Calculated properties

ZnIn2Te2Se2 in P1 by r2SCAN+rVV10 and r2SCAN -> Fröhlich coupling constant α for electrons 0.332, electron-polaron binding energy E<sub>b</sub> 7.6 meV, polaron mass for electrons 0.14 m_0, Fröhlich electron-phonon coupling parameter for holes 0.640, E<sub>bind</sub> of the hole polaron 15 meV, mean polar LO phonon energy 23 meV
lutetium metaphosphate in Cc, No. 9 by r²SCAN -> largest component of the Pockels tensor 0.89 pm/V, largest product of the cubed refractive index and the Pockels coefficient 3.45 pm/V, largest n³r divided by the dielectric constant along the field 0.61 pm/V
H9Si3N in P-1 by r2SCAN+rVV10 -> mean vibrational wavenumber of the N sublattice 612 cm-1, mean vibrational wavenumber of the H sublattice 1192 cm-1, mean vibrational wavenumber of the Si sublattice 334 cm-1
lanthanum cobaltite in R-3c, No. 167 by r2SCAN+U -> calculated electronic band gap 1.65 eV; vs expt.: band gap = 0.5 eV (perovskite, low-spin state, t2g to eg gap)
Ti2Ni2GaSb in I-42d by r²SCAN (remark: without LO-TO splitting) -> highest optical phonon frequency at Γ 297 cm-1
ferric chloride in P312, No. 149 by r2SCAN+U+rVV10 and HSE06 -> max. polar LO freq. 346 cm-1
Zr3Ni4Ge4 in Immm by r²SCAN -> resistivity at room temperature with current parallel to a 28 μΩ·cm, 300 K resistivity in the b direction 38 μΩ·cm, c-axis resistivity at room temperature 210 μΩ·cm
barium manganese tantalate in P-3m1, No. 164, absolute temperature 600 K by r2SCAN+U -> lattice thermal conductivity along the a axis 2.6 W/m-K, lattice contribution to the b-axis thermal conductivity 2.6 W/m-K, lattice thermal conductivity along [001] 2.1 W/m-K